Task: estimate the PET-OMat-S (machine-learned potential) result for Ta3TiB4 (space group Pm-3m) (remark: without LO-TO splitting).
Answer: maximum zone-center phonon frequency (no LO-TO splitting) 620 cm^-1